First-principles data

crystal; case; method; remark; isotropic hyperfine constant a(²⁵Mg) [MHz]; anisotropic ²⁵Mg hyperfine coupling constant b (A∥ = a + 2b) [MHz]
periclase (MgO); magnesium-site vacancy, charge -1, spin 1/2, about C4v symmetry, nucleus: Mg with 6 O at 2.02 to 2.15 Å, 2.15 Å from the atom with the most spin, mean of 4 alike; r2SCAN on HSE06 geometries; "HSE06, which gave the structure, may spread the hole too far; the isotropic part lacks core polarization"; 1.96; -0.13